* gas-phase reaction Hf(NEtMe)4 + H2O → Hf(NEtMe)3(OH) + HNEtMe: ωB97M-V//PBE0-D3(BJ) (remark: not checked against measurements; the reactants first form a complex; the barrier from the reactants' complex may be much higher) single-step enthalpy barrier at 298 K from separated reactants -20.2 kJ/mol, ΔG‡ (298 K, 1 bar), one step, relative to separated reactants 29 kJ/mol, ΔG‡ (500 K, 1 bar), one step, relative to separated reactants 62 kJ/mol, ΔG‡ (700 K, 1 bar), one step, relative to separated reactants 94 kJ/mol
* gas-phase addition reaction of MoO2Br2 with N2H4 giving MoO(NH2NH)(OH)Br2: CCSD(T)//ωB97X-D3(BJ) (remark: not checked against measurements; its basis overbinds saddles with such heavy atoms, so the barrier is probably too low) ΔH‡ (298 K, singlet path, vs. separated reactants) 60.1 kJ/mol
* gas-phase reaction CoCp2 + Si(OH)(NH2)3 → Co(OSi(NH2)3)Cp + CpH, second reactant: a molecular model of a silanol on nitride; surface modeled: silicon nitride: PW6B95-D3(BJ)//ωB97X-D3(BJ) (remark: not checked against measurements; the saddle lies below the separated products; another of the model's groups binds in the highest saddle, which may lie too low) enthalpy of activation at 298 K relative to the separated reactants on the quartet path 52.7 kJ/mol
* the gas-phase reaction Mo(MeCp)(CO)2(NO) + SiH(NH2)3 → MoH(CO)2(NO) + Si(NH2)3(cyclo[C(CH3)CHCHCHCH]), second reactant: a molecular model of a hydride on nitride; surface modeled: silicon nitride: r²SCAN-D4//ωB97X-D3(BJ) (remark: not checked against measurements; the saddle lies below the separated products; another of the model's groups binds in the highest saddle, which may lie too low) ΔH‡ (298 K, singlet path, vs. separated reactants) 135.3 kJ/mol
* gas-phase reaction SnH3(SiH3) → SnH2 + SiH4: r²SCAN-D4//PBE0-D3(BJ) (remark: not checked against measurements) ΔH‡_298K for a single step 128.3 kJ/mol
* gas-phase reaction AlMe2(OiPr) + NH3 → AlMe2(NH2) + iPrOH: r²SCAN-D4//PBE0-D3(BJ) (remark: not checked against measurements; the saddle lies below the separated products; the reactants first form a complex; the barrier from the reactants' complex may be much higher) single-step enthalpy barrier at 298 K from separated reactants -37.1 kJ/mol
* gas-phase reaction Ru(MeCp)(dmpd) + H2 → Ru(dmpd)H + MeCpH, dmpd: 2,4-dimethylpentadienyl: ωB97M-V//PBE0-D3(BJ) (remark: not checked against measurements; the saddle lies below the separated products; oxidative addition wasn't searched) single-step enthalpy barrier at 298 K from separated reactants 197.9 kJ/mol, ΔG‡ (298 K, 1 bar), one step, relative to separated reactants 233 kJ/mol, ΔG‡ (500 K, 1 bar), one step, relative to separated reactants 259 kJ/mol, ΔG‡ (700 K, 1 bar), one step, relative to separated reactants 285 kJ/mol
* gas-phase reaction HfCl3(OtBu) → HfCl3(OH) + Me2C=CH2: CCSD(T)//PBE0-D3(BJ) (remark: not checked against measurements) ΔH‡_298K for a single step 216.2 kJ/mol
* gas-phase reaction HfI4 + HOSiH2OSiH2OH → Hf(OSiH2OSiH2OH)I3 + HI, second reactant: a molecular model of a pair of neighbouring silanols; surface modeled: silica: ωB97M-V//ωB97X-D3(BJ) (remark: not checked against measurements; a proton relay through the neighboring OH wasn't searched, and can be far lower; another of the model's groups binds in the highest saddle, which may lie too low) ΔH‡ (298 K, singlet path, vs. separated reactants) -63.3 kJ/mol
* the gas-phase reaction Al(dmap)Cl2 → Al(CH3N(CH2)CH3)Cl2 + CH3CHO, dmap: 1-dimethylamino-2-propoxide: r²SCAN+rVV10//PBE0-D3(BJ) (remark: the same calculation in ωB97M-V missed its lab check on main-group barriers; the saddle lies below the separated products) activation enthalpy ΔH‡ at 298 K, one step 247.0 kJ/mol
* gas-phase reaction CoCp2 + HF → CoCpF + CpH: ωB97M(2)//PBE0-D3(BJ) (remark: not checked against measurements; the saddle lies below the separated products; far from the other functionals; a ground state's spin is unsure; the products need a change of spin; the barrier from the reactants' complex may be much higher) single-step enthalpy barrier at 298 K from separated reactants 144.7 kJ/mol
* the gas-phase reaction Hf(MeCp)2(CH3)2 + SiH3NHSiH3 → Hf(N(SiH3)2)(MeCp)(CH3)2 + MeCpH, second reactant: a molecular model of an imide bridge; surface modeled: silicon nitride; MeCpH: 1-methylcyclopentadiene: PBE0-D3(BJ)//ωB97X-D3(BJ) (remark: not checked against measurements) ΔH‡ (298 K, singlet path, vs. separated reactants) 113.2 kJ/mol